* AuAl$_{2}$ (Fm$\bar{3}$m, No. 225), vacancy-mediated osmium diffusion, on Al's site, paired with a vacancy of Al, rich limits set by the pure elements or spontaneous vacancies, ignoring other compounds: optB86b-vdW on r2SCAN geometries (remark: the same calculation in r2SCAN missed its lab check; diffusion in real samples may be far faster) E$_{a}$ for diffusion, equilibrium c$_{v}$, Au-rich 1.69 eV, E$_{a}$ for diffusion, equilibrium c$_{v}$, Al-rich 2.35 eV
* gaseous SnH2Br2, name: dibromodihydridotin: binary-encounter-Bethe (BEB) theory on G0W0 levels//ωB97X-D3(BJ) (remark: not checked against measurements) energy of the electron-impact ionisation cross-section maximum 58 eV
* initially bare MgO(100), with O replaced by 2 F at 11.4 per nm², recoil ejection of MgF from the surface, kick along the outward normal to the group MgF as a whole with ligands that it shared with its neighbours, which has 4 Mg-F and 1 F-Mg bonds to the surface and whose Mg lies 0.45 Å below the highest atom, 1.41 nm² cell at 0 K, one trajectory after a recoil of 13.8 eV: r2SCAN molecular dynamics vertical displacement of MgF at 60.04 fs 3.51 Å, vertical displacement of MgF at 74.71 fs 4.04 Å, vertical displacement of MgF at 90.9 fs 4.52 Å, vertical displacement of MgF at 110.11 fs 5.01 Å
* Cu solute atom at a CSL interface of Rh(111) and Ti(0001), one solute atom per 1.00 nm², matched at 16:13 surface cells, rotated by 13.9°, Ti strained by 1.6% and 1.6%: RPBE (remark: the same calculation in r2SCAN missed its lab check; an idealized interface, with no sites tried inside the Ti; a lower structure may exist; the conductor would break within itself first) free-surface minus interface segregation energy per solute atom (Rice-Wang, negative = embrittling), with the solute on the Rh fracture surface -0.20 eV
* β-Si3N4(0001) with 6.0 NH2 and 6.0 NH per nm², etch step (*N)2(*NH)Si(SH) + HF(g) + H2O(g) → (*N)2SiF(SH) + *NH2 + H2O(g) (HF breaking the Si-N back bond (to *NH), with H2O as the proton's relay), 1.50 nm² cell: transition-state theory on HSE06-D3(BJ)//r2SCAN+rVV10 with a ωB97M-V cluster correction (remark: r2SCAN+rVV10 missed its lab check on barriers; a higher saddle may lie on the way; a proton is already shared or passed in the adsorbed state; the path runs on past a lower adduct; the products lie above the transition state) log₁₀ of the surface reaction rate constant k (s⁻¹) from the adsorbed state at 25 °C -22.8, log₁₀ of the surface reaction rate constant k (s⁻¹) from the adsorbed state at 250 °C -7.7, log₁₀ of the surface reaction rate constant k (s⁻¹) from the adsorbed state at 600 °C 0.4
* near-interface Si dangling bond backed by three Si, Al$_{2}$O$_{3}$ on Si(001), 0.5 Å into the Si from interface 2, the lower (001) face of Si against Al2O3, total charge 0, reaction: Si-H + H2O → Si-OH + H2: RPBE (remark: one path at one site in one model; the reactants have a lower arrangement; not checked against measurements) energy of the initial state with respect to a lone neutral passivated site and a free H$_{2}$O molecule 0.41 eV
* ferroelectric Pca2_1 Hf$_{0.5}$Zr$_{0.5}$O$_{2}$(001) film sandwiched between Mo(110) electrodes under short-circuit conditions, 8 cation planes thick, ordered alloy, bcc Mo strained to fit the film, abrupt single-domain model, polarization counted from cubic fluorite, with Hf in place of all the outermost cations at its top interface, polarized toward the top interface: r2SCAN+rVV10 (remark: not checked against measurements) out-of-plane zero-field polarization of the structure at the film center, relative to cubic fluorite 54.1 μC/cm2, mid-film electric displacement 53.9 μC/cm2, out-of-plane strain at the film centre with respect to bulk constrained to the same in-plane lattice 0.0 %, bulk-averaged out-of-plane polar cation–anion offset Δz$_{bulk}$ 0.29 Å
* amorphous In-Ga-Zn oxide (In:Ga:Zn = 2:1:3), O atom (bonded to 2 In and 2 Zn; 3.02 Å from the defect) at interstitial H (charge +1; as a hydroxyl; nearest metals Zn at 2.4 Å, In at 2.5 Å, Zn at 2.7 Å, In at 2.7 Å and Ga at 3.0 Å): r2SCAN meta-GGA (remark: such values missed their lab check; a learned potential made the glass; includes a lasting rearrangement of the glass) nuclear quadrupole coupling constant C_Q of ¹⁷O -3.18 MHz, EFG asymmetry parameter η 0.66
* amorphous Ga-Zn oxide (Ga:Zn = 5:1), Ga atom (bonded to 4 O; 3.67 Å from the defect) at interstitial H (charge +1; as a hydroxyl; nearest metals Ga at 2.4 Å, Zn at 2.5 Å, Zn at 2.5 Å, Ga at 2.6 Å and Ga at 2.8 Å): r2SCAN meta-GGA (remark: such values missed their lab check; a learned potential made the glass) ⁷¹Ga quadrupolar coupling constant C_Q -19.8 MHz, EFG asymmetry parameter η 0.56
* InP, indium-site copper, charge -2, atom: In with 4 P at 2.53 to 2.59 Å, 4.1 Å from the defect: r2SCAN meta-GGA ground-state partial charge on indium from Bader analysis 0.82 e, change in In Bader charge relative to the perfect crystal -0.02 e
* Si-Si cleavage reaction between F⁻(aq) and the SiH(SiH$_{3}$)$_{2}$-SiH$_{3}$ cluster model of silicon, 2 further explicit waters, etchant at 1 mol/L, associative path: r2SCAN-D4/SMD//B3LYP-D4 (remark: this method missed its lab check) product-complex free energy at 25 °C, referenced to the free reactants -14.8 kJ mol⁻¹
* Ge(111) with a monolayer of H (one on each outermost Ge atom), etch step (*Ge)GeH(OH)2 + HF(g) + H2O(g) → *GeH + GeHF(OH)2(g) + H2O(g) (HF breaking the last Ge-Ge back bond, with H2O as the proton's relay), 1.25 nm² cell: HSE06-D3(BJ)//r2SCAN+rVV10 (remark: its k-points omit Γ, so the gap may be too wide) calculated thin-slab energy gap before the reaction step, taking surface states into account 1.82 eV, highest occupied orbital energy of the initial slab on the absolute vacuum scale -4.92 eV, lowest unoccupied orbital energy of the initial slab on the absolute vacuum scale -3.10 eV, calculated E$_{g}$ (thin slab with surface states, after the step, any gaseous product desorbed) 1.82 eV, slab HOMO energy vs. vacuum after reaction, with any gas-phase product removed -4.87 eV, slab LUMO energy vs. vacuum after reaction, with any gas-phase product removed -3.05 eV
* a-In–Ga–Zn–O with cation ratio In:Ga:Zn = 1:1:2, O atom (bonded to 2 In, 1 Ga and 1 Zn; 2.40 Å from the defect) at an O vacancy holding two H (charge +2; as one H on metal and a hydroxyl; the missing O was bonded to 1 In, 1 Ga and 2 Zn; nearest metals Zn at 2.0 Å, Zn at 2.0 Å, In at 2.2 Å, Ga at 2.4 Å and Zn at 3.4 Å): r2SCAN meta-GGA (remark: such values missed their lab check; a learned potential made the glass) nuclear quadrupole coupling constant C_Q of ¹⁷O 4.08 MHz, EFG asymmetry parameter η 0.12
* HF attack on a Zr(OH)$_{3}$-OZr(OH)$_{3}$ cluster representing ZrO$_{2}$ with Zr–O bond rupture in aqueous medium, 1 further explicit water, etchant at 1 mol/L, a path on which the metal first binds the new group: ωB97M-V/C-PCM//B3LYP-D4 (remark: this method missed its lab check; includes the metal's uptake of water; the metal may hold too few waters; forms with a further bridge, which can be much lower, were left out) Gibbs free energy of the reactant complex relative to the separated reactants at 25 °C -20.7 kJ mol⁻¹, activation free energy ΔG‡ from the isolated reactants to TS1 at 25 °C (H transfer with formation of the Zr-F bond) -22.7 kJ mol⁻¹, ΔG of the first intermediate (bond unbroken, new non-aqua ligand on the metal) vs. separated reactants at 25 °C -99.7 kJ mol⁻¹, TS2 free energy referenced to the free reactants (H-transfer step, T = 25 °C) -45.1 kJ mol⁻¹, Gibbs energy of the 2nd intermediate with respect to the infinitely separated reactants at 25 °C (bond retained, new group other than water coordinated to the metal) -90.4 kJ mol⁻¹, product-complex free energy at 25 °C, referenced to the free reactants -34.6 kJ mol⁻¹
* cubic Dy$_{2}$O$_{3}$, interstitial titanium atom: DD-RSH-CAM (remark: a lower state may be missing; less sure for a partly filled d or f shell; the host's gap may be too wide; this method missed its lab check) transition level ε(+1/0) measured from the VBM 5.80 eV, transition level ε(+1/0) measured down from the CBM 0.92 eV, transition level ε(0/−2) measured from the VBM 6.40 eV, transition level ε(0/−2) measured down from the CBM 0.33 eV
* a-In-Zn-O (cation ratio In:Zn = 5:1), Zn atom (neighbours O at 1.95, 1.97, 2.01 and 2.02 Å; nearest metal Zn at 3.01 Å; 2.14 Å from the defect) at an O vacancy (charge +2; the missing O was bonded to 1 In and 2 Zn; nearest metals Zn at 2.0 Å, Zn at 2.1 Å, In at 2.3 Å, Zn at 3.2 Å and In at 3.6 Å): r2SCAN ΔSCF (remark: not checked against measurements; a learned potential made the glass; without the cell's charged background, about 0.2 eV higher per unit of positive charge) Zn 2p core-level shift (CLS) from the mean Zn binding energy in the pristine film 0.55 eV
* shorted ZrO$_{2}$-based FeCAP (Pca21 phase, (001) orientation) with CoSi$_{2}$(001) electrodes terminated by cobalt, 8 cation planes thick, fluorite-type CoSi2 strained to fit the film, abrupt single-domain model, polarization counted from cubic fluorite: RPBE on r2SCAN+rVV10 geometries (remark: not checked against measurements) electric field across the film thickness (negative when opposing the polarisation) 8.3 MV/cm
* HfO2 (Pca21), C on O's site next to C on O's site, charge -1, spin 1/2, on the O site with 4 Hf at a mean 2.18 Å and the O site with 4 Hf at a mean 2.18 Å, about C1 symmetry, nucleus: Hf with 6 O at 2.03 to 2.86 Å and 2 C at 2.16 to 2.19 Å, 2.19 Å from the atom with the most spin: PBEsol on HSE06 geometries (remark: the electron may be partly the host's own) Voronoi spin population of the atom 0.010 electrons
* gas-phase dissociation nacnac → CH3NC(CH3)CHCCH3 + NMe, parent molecule: the neutral radical of the N,N'-dimethyl-2,4-pentanediiminato ligand: CCSD(T)//ωB97X-D3(BJ) (remark: not checked against measurements) BDE at 0 K 4.10 eV
* beta-Ga$_{2}$O$_{3}$, gallium-site strontium, octahedral Ga site, charge -1: GGA-PBEsol distance between Sr and its nearest O neighbour 2.25 Å, bond-stretching force constant k between Sr and its nearest O neighbor 7.9 eV/Å², d(Sr–O) for the 2nd–3rd nearest O atoms 2.30 Å, bond-stretching force constant between strontium and each of its 2nd to 3rd closest oxygen atoms 6.5 eV/Å², Sr–O distance (4th to 6th nearest O atoms) 2.41 Å, Sr–O stretching force constant for the 4th to 6th nearest O atoms 3.8 eV/Å²
* RuOF4(ads) → RuF4(ads) + O(ads) on Ru(0001) at a H precoverage of 11.8 nm⁻², supercell area of 1.02 nm²: harmonic transition-state theory on rev-vdW-DF2 (remark: this method missed its lab check on clean surfaces' barriers; may be too fast, as any rise to the separated fragments isn't counted) log10 of the forward rate coefficient in s⁻¹ at 200 °C 9.6, log10 of the forward rate coefficient in s⁻¹ at 300 °C 10.3, log10 of the forward rate coefficient in s⁻¹ at 400 °C 10.7, base-10 logarithm of the reaction probability per incident gas molecule at 300 °C, if not blocked by the layer 0.0
* α-Al2O3 (R-3c), interstitial C, charge -2: HSE06 (partly with r2SCAN force constants) + T-matrix (remark: not checked against measurements; the defect's scattering is probably a little low; a charged defect's resonance can depend on the cell's size) lowest resonance frequency in phonon scattering from the phase shifts, including broad resonances 3.9 THz
* AlH$_{3}$Cl* + NiCl* → AlH$_{2}$Cl* + NiHCl* on NiAl(100) (Al termination): harmonic transition-state theory on rev-vdW-DF2 (remark: this method missed its lab check on barriers) log10 of the site-normalized forward rate constant in s⁻¹ at unit coverages, 200 °C 8.6, log10 of the site-normalized forward rate constant in s⁻¹ at unit coverages, 300 °C 9.5, log10 of the site-normalized forward rate constant in s⁻¹ at unit coverages, 400 °C 10.0, common logarithm of the rate constant of the back reaction in s⁻¹ per site, at 300 °C and unit coverages 7.7
* splitting of an adsorbed O$_{2}$ molecule into 2 O adatoms on Cl-precovered Rh(211), Cl coverage 5.6 nm⁻², 1.07 nm² cell: RPBE//rev-vdW-DF2 (remark: any barrier to entering the layer is left out; the saddle is mainly another motion than the bond's breaking) TS energy vs. gas-phase reactant 0.16 eV
* gaseous TaCl4(StBu), name: (tert-butanethiolato)tetrachlorotantalum: binary-encounter-Bethe (BEB) theory on G0W0 levels//ωB97X-D3(BJ) (remark: not checked against measurements) total cross section for ionization by electron impact at 70 eV 33.7 Å², total cross section for ionization by electron impact at 100 eV 32.2 Å², total cross section for ionization by electron impact at 200 eV 24.9 Å², total cross section for ionization by electron impact at 500 eV 14.3 Å², total cross section for ionization by electron impact at 1000 eV 8.56 Å²
* a-ZrO$_{2}$ on a-Al$_{2}$O$_{3}$, O atom (bonded to 3 Al at 1.78 to 1.95 Å; 2.8 Å from the defect's centre; 2.8 Å into the amorphous Al2O3 from the interface) at an O vacancy (charge 0; 4.2 Å into the amorphous Al2O3 from the interface) in a stack: HSE06 ΔSCF (remark: atoms' shifts narrowly missed their lab check; one small model of the interface; includes this model's interface dipole) O 1s binding energy shift relative to the average inside the defect-free amorphous ZrO$_{2}$ 0.82 eV
* ligand-exchange pathway from Ga(C$_{2}$H$_{5}$)$_{3}$ + GeH$_{4}$ to GaH(C$_{2}$H$_{5}$)$_{2}$ + GeH$_{3}$CH$_{2}$CH$_{3}$ in the gas phase: PBE0-D3(BJ)//ωB97X-D3(BJ) (remark: not checked against measurements) molar reaction enthalpy Δ$_{r}$H at T = 298 K -0.9 kJ mol⁻¹
* wurtzite ZnO (P63mc), interstitial Al, charge +3, no free-carrier scattering, 1e20 defects/cm³, averaged over directions: r2SCAN + T-matrix and Boltzmann transport (remark: this method missed its lab check on dopants that give free carriers; the defect's scattering is probably a little low; rough, as an atom is too loosely held to be harmonic; its structure depends on the supercell's size) phonon thermal conductivity k$_{ph}$ at room temperature for a Casimir length of 20 nm 7.12 W/(m·K), phonon thermal conductivity k$_{ph}$ at room temperature for a Casimir length of 100 nm 10.8 W/(m·K), phonon thermal conductivity k$_{ph}$ at room temperature for a Casimir length of 1000 nm 14.8 W/(m·K)
* hydroxylated (001) surface of monoclinic ZrO$_{2}$ with 7.5 bridging OH groups per nm², C atom (in C6H18N3Zr; bonded to 3 H and N; one of 6 alike) of the adsorbed product of the step O-H* + Zr(NMe2)4 → O-Zr(NMe2)3* + HNMe2, coverage 0.93 per nm²: r2SCAN ΔSCF on r2SCAN+rVV10 geometries (remark: its lab check passed, but had no case like this; the product may have lower forms) C 1s BE (vs. E$_{vac}$ of the adsorbate-free surface, one-point calibration to experiment) 290.43 eV
* Ge–O bond cleavage in Ge(OH)F$_{2}$-OGe(OH)$_{3}$ (a cluster model of GeO$_{2}$) by HF$_{2}$⁻ in aqueous solution, 3 further explicit waters, etchant at 1 mol/L, associative path: ωB97M-V/SMD//B3LYP-D4 (remark: this method missed its lab check) electronic energy of the fourth transition state relative to the separated reactants (Ge-F forms and H transfer) -100.3 kJ/mol, IM4 adduct electronic energy relative to the sum of the isolated reactant energies -139.8 kJ mol⁻¹, fifth transition-state electronic energy relative to separated reactants (H-transfer step) -126.4 kJ mol⁻¹, electronic energy of adduct intermediate I5 measured from the separated-reactant limit -140.8 kJ mol⁻¹, ΔE(TS6) relative to separated reactants, Ge-O bond cleavage -114.8 kJ mol⁻¹
* a-TiO$_{2}$, reaction Ti-O + CH3OH → Ti-OCH3 + H-O of one molecule with one Ti-O bond, at one 1.84 Å bond picked for a low transition state, with the attacked Ti bonded to 6 O, and the leaving O to 2 Ti at an angle of 101° to the bond: r2SCAN on r2SCAN+rVV10 geometries (remark: barely checked against measurements; a learned potential made the glass; other bonds change too; probably about 0.2 eV too low, to judge by coupled cluster on molecules; the search is unsure in glasses with a metal; includes a lasting rearrangement of the glass) relative TS energy ΔE$_{TS}$ (w.r.t. the gas-phase reactant and guest-free glass) 0.73 eV
* bare hexagonal La2O3(0001), ligand transfer O* + SOCl2 → O-SOCl* + Cl*, which hands Cl to a top La atom (originally bonded to 6 O), 1.20 nm² cell: rev-vdW-DF2//r2SCAN+rVV10 (remark: not checked against measurements) pre-reaction adsorption energy, negative for a bound state -0.80 eV, energy change from the separated reactants to the product -2.02 eV